Calculated properties

TaAgNiCu (space group No. 119) was studied in r²SCAN, where its ρλ perpendicular to the c-axis equals 13.12 10⁻¹⁶ Ω m² and its ρλ along the c-axis equals 17.56 10⁻¹⁶ Ω m².
Sr$_2$RuGa (space group No. 160) (at 3 GPa) was studied in LDA, where its mean atomic volume equals 28 Å³ per atom.